Calculated properties

Formula & Symmetry & Case & Functional & Remark & Result \\
\hline
MgAl2Si3O10 & P-1 & - & r2SCAN meta-GGA & - & bulk modulus 181 GPa \\
KYTe$_2$ & R-3m & carriers: electrons & a model fitted to full electron-phonon transport (PBEsol, on bands fitted to HSE06's) & - & best power factor with electrons, as a mean over directions, by a model fitted to full matrix elements 14 μW/(cm K²) \\
CaVO(AsO$_4$) & P2$_1$ & - & Boltzmann equation in the hybrid HSE06 & without scattering by spins & ratio of the lattice thermal conductivity in HSE06 at 300 K in the best direction to that in the worst 1.4; lattice thermal conductivity in HSE06 at 300 K in the worst direction 1.25 W/(m K); mean lattice thermal conductivity at 300 K by the Boltzmann equation in HSE06 1.61 W/(m K) \\
Hg$_2$SiSe$_4$ & I-42m & - & r2SCAN meta-GGA & - & density 6.27 g/cm³; energy above competing phases 2 meV/atom; cohesive energy 2.62 eV/atom \\
P$_2$S$_3$ (diphosphorus trisulfide) & P2$_1$/c & (0 1 0) face & r²SCAN+rVV10 & - & surface energy 0.14 J/m2 \\
Rb$_5$NiO$_4$ & Pbca & - & r²SCAN+U & - & formation energy -1.20 eV/atom \\
HfS2 & P63/mmc & - & HSE06 hybrid DFT & - & complexity factor of the electrons in HSE06 6.9; electron mass in HSE06, in the lightest direction 0.81 mₑ; electron mass in HSE06, in the heaviest direction 0.98 mₑ; least vertical distance from the electrons' band to the next, near its edge, in HSE06 0.25 eV; assured complexity factor of the electrons in HSE06 6.9; assured density-of-states mass of the electrons in HSE06 3.33 mₑ \\
Ti$_3$Os$_3$SiP$_2$ & P-62m & - & r²SCAN+rVV10 & - & net magnetic moment 0.00 μB/atom \\
LaAlF$_6$ & R-3m & - & TASK & - & theoretical excess of the least direct gap over the band gap in TASK 0.05 eV \\
SrSn$_2$Bi & P4/mmm & - & r2SCAN meta-GGA & - & formation energy -0.39 eV/atom \\
MgZn2-type ZrTc$_2$ & - & spin-orbit: if heavy & anisotropic Eliashberg theory in r²SCAN & - & superconducting temperature by anisotropic Eliashberg theory in r2SCAN, with any correction for spin-orbit coupling 12.8 K \\
TaAsO$_5$ & P-1 & temperature: 300 & Boltzmann equation in PET-MAD, on a structure that the potential relaxed and DFT didn't & - & share of the lattice thermal conductivity that is tunnelling between modes at 300 K by the Boltzmann equation in a learned potential 2.00 %; share of the heat-carrying phonons' scattering that is by four-phonon collisions at 300 K by the Boltzmann equation in a learned potential 3.0 %; free path beyond which half of the heat is carried at 300 K by the Boltzmann equation in a learned potential 67.1 nm; lattice thermal conductivity along a at 300 K by the Boltzmann equation in a learned potential 11.31 W/(m K); lattice thermal conductivity along b at 300 K by the Boltzmann equation in a learned potential 12.57 W/(m K); lattice thermal conductivity along c at 300 K by the Boltzmann equation in a learned potential 18.64 W/(m K) \\
AlWO$_4$ & Cmmm & - & r²SCAN+U & - & theoretical least direct gap 2.04 eV \\
MgGe$_2$B$_{12}$ & Imma & - & Meep, on r²SCAN+rVV10 with the gap of HSE06 & - & efficiency of a flat lens's zone at 633 nm 71 % \\
GeSi$_4$C$_5$ & I-4m2 & - & HSE06 hybrid DFT & - & formation energy -0.14 eV/atom \\
Mo$_3$O$_8$ & Cmmm & - & r2SCAN meta-GGA & - & density 4.72 g/cm³; energy above competing phases 32 meV/atom; cohesive energy 5.68 eV/atom; states at Fermi level 0.24 per eV per atom \\
KAu11Ga20 & P-3m1 & - & r²SCAN+rVV10 & - & formation energy -0.20 eV/atom \\
Ni$_2$SbAs & Pmmn & spin-orbit: if heavy & Ziman's formula (on r²SCAN's electron-phonon coupling, with PBEsol's spin-orbit correction) & - & rise of the phonon-limited resistivity with temperature at 300 K in r2SCAN, with any correction for spin-orbit coupling 0.353 % per K \\
YAg$_3$Se$_3$ & P-1 & - & r²SCAN+rVV10 & - & formation energy -0.82 eV/atom \\
LiLuSiO4 & Pnma & (112) surface & r2SCAN meta-GGA & - & surface energy 1.27 J/m2 \\
InHfN$_2$ & R-3m & - & r2SCAN meta-GGA & - & volume 13.3 Å³/atom \\
Ba$_3$Al$_2$Sb$_4$ & Pnnm & temperature: 900, bands: hse06, carriers: holes, doping: 19 & strained cells' stresses (r²SCAN) & - & longitudinal modulus, as AMSET was given it 56 GPa \\
Mg$_3$Se$_4$ & P-3m1 & - & r²SCAN+rVV10 & - & bulk modulus 61 GPa \\
Fe$_3$Rh(1 0 3) surface & I4/mmm & - & r2SCAN meta-GGA & - & work function 3.92 eV \\
LiSnBi$_3$ & R-3m & - & r²SCAN+rVV10 & - & bulk modulus 35 GPa \\
RuIn2 & Fddd & - & r²SCAN+rVV10 & - & bulk modulus 137 GPa \\
Li$_2$PdSn(2 1 0) surface & F-43m & - & r2SCAN meta-GGA & - & work function 3.68 eV \\
La$_3$Ge$_6$N$_{11}$(1 1 0) surface & P4bm & - & r2SCAN meta-GGA & - & ionization energy 3.41 eV \\
ZnGa$_2$GeN$_4$ & I-4 & - & r2SCAN meta-GGA & - & volume 11.4 Å³/atom \\
InGeSe & R-3m & - & r2SCAN meta-GGA & - & formation energy -0.45 eV/atom \\
Ni$_8$BeGe$_3$ & Pm & - & r2SCAN meta-GGA & - & formation energy -0.27 eV/atom \\
Cs2(NO3)Br & Pnma & (110) surface & r²SCAN+rVV10 & - & surface energy 0.25 J/m2 \\